DFT results

| crystal | symmetry | system | method | result |
|---|---|---|---|---|
| rock salt PaC | - | - | r²SCAN+rVV10, for the best-conducting or the mean polarisation | ħω at interband Im ε = 1 (best-conducting or mean polarization) 0.92 eV |
| Heusler AlHfCu2 | - | - | r²SCAN, for the best-conducting or the mean polarisation | ħω at interband Im ε = 1 (best-conducting or mean polarization) 0.48 eV |
| Ta12Na3O31 | Pm, #6 | - | r²SCAN, for the best-conducting or the mean polarisation | ħω at interband Im ε = 1 (best-conducting or mean polarization) 3.67 eV; first plasmon energy E_p (best-conducting or mean polarisation) 0.89 eV |
| Nb3TiS6 | P6322, #182 | wavelength: 920, thickness: 10 | r²SCAN, for the best-conducting or the mean polarisation | ħω at interband Im ε = 1 (best-conducting or mean polarization) 0.35 eV |
| BiSr2O4 | Pbam, #55 | - | r²SCAN, for the best-conducting or the mean polarisation | ħω at interband Im ε = 1 (best-conducting or mean polarization) 2.27 eV; first plasmon energy E_p (best-conducting or mean polarisation) 1.12 eV |
| Sc2LaO4 | Cmcm, #63 | - | r²SCAN, for the best-conducting or the mean polarisation | ħω at interband Im ε = 1 (best-conducting or mean polarization) 0.48 eV; first plasmon energy E_p (best-conducting or mean polarisation) 1.95 eV |
| InCu4Dy | F-43m, #216 | - | r²SCAN, for the best-conducting or the mean polarisation | ħω at interband Im ε = 1 (best-conducting or mean polarization) 0.64 eV |
| Cu2TmGe2 | I4/mmm, #139 | wavelength: 710, thickness: 10 | r²SCAN, for the best-conducting or the mean polarisation | ħω at interband Im ε = 1 (best-conducting or mean polarization) 0.37 eV |
| lautite (CuAsS) | - | - | r²SCAN+rVV10, for the best-conducting or the mean polarisation | ħω at interband Im ε = 1 (best-conducting or mean polarization) 0.45 eV |
| Sb3SiSe6 | R3, #146 | wavelength: 1400, thickness: 10 | r²SCAN, for the best-conducting or the mean polarisation | ħω at interband Im ε = 1 (best-conducting or mean polarization) 0.69 eV |
| AlMoSi | I4mm, #107 | - | r²SCAN+rVV10, for the best-conducting or the mean polarisation | ħω at interband Im ε = 1 (best-conducting or mean polarization) 0.42 eV |
| La3LiSe4 | Pm-3m, #221 | - | r²SCAN+rVV10, for the best-conducting or the mean polarisation | ħω at interband Im ε = 1 (best-conducting or mean polarization) 1.11 eV |